Calculated properties

Task: estimate the r2SCAN result for Au1 Pd8 Se2 in Cm, no. 8.
Answer: electric field gradient V_zz at Se 3.07 ×10²¹ V/m² and EFG asymmetry (Se) 0.15

Task: estimate the r2SCAN result for Cu4 Fe1 Ni3 in C2/m, no. 12.
Answer: heat of formation 0.03 eV atom⁻¹

Q: What does r2SCAN give for Co4 Fe1 Ni4 in I4/mmm, no. 139?
A: The atomic volume is 10.7 Å³/atom.

Task: estimate the r2SCAN result for Cr1 Na4 S8 Y3 in R-3m, no. 166.
Answer: mean Bader effective charge Q_B of Na 0.86 e, mean Bader effective charge Q_B of Y 2.02 e, mean Bader effective charge Q_B of Cr 1.46 e and mean Bader effective charge Q_B of S -1.37 e

Task: estimate the r2SCAN result for ScHfSnC in P-3m1.
Answer: average interband ε₂ between 800 and 2500 nm 21

Task: estimate the r²SCAN+U result for F9 Ir2 Ni1 in P321, no. 150.
Answer: shear elastic modulus 28.0 GPa, E-modulus 68.5 GPa, Poisson's ratio 0.22, ρ 6.64 g/cm³, K 33.9 GPa and A^U 4.2

Task: estimate the r2SCAN result for Au1 Co1 La6 Rh2 in R3, no. 146.
Answer: shear elastic modulus 11.0 GPa, E-modulus 29.6 GPa, Poisson's ratio 0.34, ρ 7.24 g/cm³, K 31.3 GPa and A^U 1.3

Q: What does r2SCAN give for Ag3O2(SeO4) in Cmc21?
A: The occupation n_4d per Ag atom is 9.5, the E_F-referenced center of mass of the occupied Ag 4d partial DOS is -3.01 eV, the occupation n_4p per Se atom is 1.4, the E_F-referenced center of mass of the occupied Se 4p partial DOS is -6.68 eV, the occupation n_2p per O atom is 4.9 and the E_F-referenced center of mass of the occupied O 2p partial DOS is -3.65 eV.

Q: What does r2SCAN give for Mn1 Se2 Ti6 in P-62m, no. 189?
A: The N(E_F) is 0.60 per eV per atom.

Q: What does HSE06 give for Au3 La1 Ni2 in Imm2, no. 44?
A: The computed band gap in the presence of spin-orbit coupling is 0.00 eV.

Q: What does r2SCAN give for Ba2Zn3SnGe4 in P-4m2?
A: The occupation n_5p per Sn atom is 2.7, the E_F-referenced center of mass of the occupied Sn 5p partial DOS is -4.30 eV, the occupation n_4s per Ge atom is 1.7, the E_F-referenced center of mass of the occupied Ge 4s partial DOS is -8.41 eV, the occupation n_4p per Ge atom is 3.6 and the E_F-referenced center of mass of the occupied Ge 4p partial DOS is -2.77 eV.

Q: What does r²SCAN with spin–orbit coupling give for Ge1 Li4 O6 Sn1 in C2, no. 5?
A: The spin splitting of the valence band is 0.00 meV and the conduction-band spin splitting is 0.00 meV.

Task: estimate the r²SCAN+rVV10 result for Rb2PdSnBr6 in Fm-3m.
Answer: highest zero-field quadrupole resonance frequency of the Br nuclei 135 MHz

Q: What does r²SCAN+rVV10 give for Cs1 Sn1 Te3 Y1 in P21/m, no. 11?
A: The occupation n_5s per Te atom is 1.8, the DOS-weighted average of E − E_VBM over occupied Te 5s states is -10.66 eV, the occupation n_5p per Te atom is 4.6 and the DOS-weighted average of E − E_VBM over occupied Te 5p states is -2.03 eV.

Q: What does r²SCAN+rVV10 give for Au3 Ba2 Sb4 Sn1 in P-4m2, no. 115?
A: The average Bader volume of Ba is 27.9 Å^3, the average Bader volume of Au is 27.0 Å^3, the average Bader volume of Sn is 27.0 Å^3 and the average Bader volume of Sb is 28.6 Å^3.

Q: What does r2SCAN give for Fe1 Ni1 in P-6m2, no. 187?
A: The bulk resistivity times mean free path along the axis where the product is largest is 10.6 ×10⁻¹⁶ Ω m² and the spin polarization of the current is 51 %.

Task: estimate the r²SCAN+rVV10 result for Ca3 Sc1 Se8 Y3 in R-3m, no. 166.
Answer: heat of formation -2.19 eV atom⁻¹

Q: What does r2SCAN give for As1 Ge3 V12 in Pmmm, no. 47?
A: The absorptive part of the interband relative permittivity at 3 eV is 21 and the absorptive part of the interband relative permittivity at 5 eV is 8.0.

Q: What does r²SCAN+U shifted to the HSE06 gap give for Ga2 Mg1 Mn1 O6 in R3, no. 146?
A: The real part of the refractive index at 589 nm with the electric field perpendicular to c is 2.17 and the RI at 589 nm (along c) is 2.15.

Q: What does HSE06 give for MnRu2As in Fm-3m?
A: The computed E_g is 0.00 eV.

Task: estimate the r2SCAN result for Co1 Ge2 Lu1 in Cmcm, no. 63.
Answer: ρ 9.32 g/cm³

Task: estimate the r²SCAN+rVV10 result for C15H15Br2Cu2N3O3 in P-1, no. 2.
Answer: convex hull distance ΔE_hull 257 meV/atom, cohesive energy (E_coh) 4.81 eV atom⁻¹ and ρ 2.33 g/cm³

Task: estimate the r2SCAN result for ErMo2Al4 in I4/mmm (remark: metallic, and in good metals electrons carry most of the heat).
Answer: B/G ratio 1.52, longitudinal wave speed c_L 6.42 km/s, shear sound velocity 3.80 km/s, average sound speed v_avg 4.21 km/s, Θ_D 487 K and theoretical minimum κ_L 1.2 W m-1 K-1

Task: estimate the r²SCAN shifted to the HSE06 gap with spin–orbit coupling result for Cl7 Na3 Te1 in Cm, no. 8.
Answer: long-wavelength refractive index 1.89, high-frequency relative permittivity 3.55, refractive index n (λ = 589 nm) 1.98, zero-frequency electronic birefringence Δn(0) 0.058, birefringence at 589 nm 0.068 and Abbe's number 12